DFT results

We ran PBEsol on the band of the rock of CH3 bonded to C (the lower in wavenumber of 2 such; one mode per cell) at the reacting site after the step O-H* + Hf(MeCp)2Me(OMe) → O-Hf(MeCp)Me(OMe)* + MeCpH on hydroxylated (101) face of α-cristobalite SiO2 with 4.9 OH nm⁻² present as single silanols (cell area 1.6 nm²) (remark: not checked against measurements; the product may have lower forms) and found that its out-of-plane IR intensity per cell is 0.1 km/mol.
We ran r2SCAN on MgZnO2:Ga (Pmc2₁, No. 26) with Ga substituting for 3.12% of the Mg (6.6×10²⁰ cm⁻³) (ordered alloy phase, periodic dopants in the neutral charge state, lattice vectors of the r2SCAN-relaxed undoped host) (remark: not checked against measurements) and found that its spin-orbit correction to the Fermi energy measured from the conduction band minimum of the undoped host with rigid bands at the same electron density is 0.000 eV.